Within r2SCAN, Ta2Ni3Al (P63/mmc) is found to have a resistivity times mean free path along worst axis of 13.5 ×10⁻¹⁶ Ω m² and a spin polarisation of current of 7 %.